Relaxed structures from a DFT study of the aqueous oxidation of the Si-H bond of SiF3-H by peracetic acid; 3 further explicit waters, multistep oxidation

They can include metastable forms and fragments. Learned potentials proposed many of the starting structures.

An intermediate (2 C, 3 F, 11 H, 6 O and 1 Si atoms, singlet), relaxed in B3LYP-D4 in a continuum of water:
23
pbc="F F F"
F 1.162 -0.44 -1.57
Si 0.091 -1.808 -1.558
F -0.034 -1.695 -3.221
F -1.146 -2.971 -1.522
H 1.203 -2.78 -1.403
O 0.025 -1.694 0.298
O -0.997 -0.805 0.786
C -1.629 -0.221 -0.203
C -2.679 0.752 0.179
O -1.312 -0.496 -1.374
O 0.833 2.058 -0.708
O 1.545 1.723 1.67
O 2.111 -0.71 1.714
H 1.384 -1.141 1.193
H -2.368 1.744 -0.184
H -2.823 0.775 1.265
H -3.614 0.479 -0.333
H -0.102 2.308 -0.781
H 0.901 1.157 -1.104
H 1.234 1.907 0.678
H 2.342 2.256 1.842
H 1.809 0.698 1.732
H 2.064 -1.097 2.603
